| Compound | Space group | Case | Functional | Remark | Isotropic hyperfine parameter a(⁶⁹Ga) [MHz] | Axial hyperfine coupling constant b of ⁶⁹Ga (with A∥ = a + 2b) [MHz] |
|---|---|---|---|---|---|---|
| hexagonal gallium nitride | - | vacancy-Zn pair (Vac_N–Zn_Ga), charge +1, spin 1/2, about Cs symmetry, nucleus: Ga with 3 N at 1.89 Å, 3.51 Å from the atom with the most spin | r2SCAN on HSE06 geometries | this charge is never the stable one; the isotropic part lacks core polarization; in a test radical the isotropic part was over 25% off the all-electron value | 33.2 | 24.9 |
| monoclinic gallium oxide | - | Li-F pair (Li_Ga–F_O), charge +1, spin 1, on the Ga site with 4 O at a mean 1.84 Å and the O site with 3 Ga at a mean 1.91 Å, about Cs symmetry, nucleus: Ga with 4 O at 1.83 to 1.86 Å, 3.27 Å from the atom with the most spin | PBEsol on HSE06 geometries | the isotropic part lacks core polarization | -24.6 | 0.64 |
| zinc-blende gallium arsenide | - | Ag on the Ga site, charge -1, spin 1/2, about C1 symmetry, nucleus: Ga with 4 As at 2.43 to 2.47 Å, 2.43 Å from the atom with the most spin | PBEsol on HSE06 geometries | sensitive to the k-mesh; the isotropic part lacks core polarization | -11.8 | 2.14 |
| rutile GeO2 | P42/mnm | Ga on Ge's site next to Si on Ge's site, charge +1, spin 1, about Cs symmetry, nucleus: Ga with 6 O at 1.87 to 2.10 Å, part of the defect, 2.1 Å from the atom with the most spin | r2SCAN on HSE06 geometries | the isotropic part lacks core polarization; in a test radical the isotropic part was over 25% off the all-electron value | -29.8 | -0.69 |
| zinc-blende InP | F-43m | Ga on P's site, charge +3, spin 1/2, about Cs symmetry, nucleus: Ga with 1 P at 2.67 Å and 3 In at 2.78 to 3.02 Å, part of the defect and with the most spin | HSE | this charge is never the stable one; the isotropic part lacks core polarization | -277 | 85.4 |
| zinc-blende gallium phosphide | - | Si-O pair (Si_Ga–O_P), charge -1, spin 1/2, about C1 symmetry, nucleus: Ga with 4 P at 2.37 to 2.39 Å, 7.09 Å from the atom with the most spin | r2SCAN on HSE06 geometries | this charge is never the stable one; the isotropic part lacks core polarization; in a test radical the isotropic part was over 25% off the all-electron value | 214 | 7.01 |